DFT results

Task: estimate the LDA result for ZrVF6 [Fm-3m].
Answer: B$_{0}$ 108 GPa

Q: What does EAM (force field) give for the Ta-W compound Ta$_{5}$W$_{3}$ [Im$\bar{3}$m]?
A: The B$_{0}$ is 229 GPa.